Calculated properties

1. Ga₁₃BiAs₁₂ in R3, rhombohedral: r2SCAN meta-GGA bulk modulus B_0 69 GPa
2. Ta₂B in I4/m, tetragonal: r2SCAN meta-GGA bulk modulus B_0 258 GPa
3. Nb₂WO₈ in P2₁/m, monoclinic: r2SCAN+rVV10 bulk modulus B_0 168 GPa
4. BaSrC₃ in P1̄, triclinic: r2SCAN+rVV10 bulk modulus B_0 58 GPa
5. MnRh₂Ga₂Al₂ in R3̄m, rhombohedral: r2SCAN meta-GGA bulk modulus B_0 151 GPa
6. Tb₂TeS₂ in Immm, orthorhombic: r2SCAN meta-GGA bulk modulus B_0 52 GPa
7. TmNb₃MoS₈ in P6₃/mmc, hexagonal: r2SCAN meta-GGA bulk modulus B_0 82 GPa
8. Ag₅Hf₂F₁₃ in P1, triclinic: r2SCAN+rVV10 bulk modulus B_0 42 GPa
9. ZnGaAlTeSe₃ in P1, triclinic: r2SCAN+rVV10 bulk modulus B_0 45 GPa
10. CsInF₃ in Fm3̄m, cubic: r2SCAN+rVV10 bulk modulus B_0 41 GPa
11. ReGaSi in P4/nmm, tetragonal: r2SCAN meta-GGA bulk modulus B_0 221 GPa
12. Ba₃Re₂O₉ in R3̄m, rhombohedral: r2SCAN meta-GGA bulk modulus B_0 111 GPa